First-principles data

Compound & Space group & Functional & Calculated band gap [eV] \\
\hline
CuP$_{15}$ & P2$_1$/m & HSE06 & 1.93 \\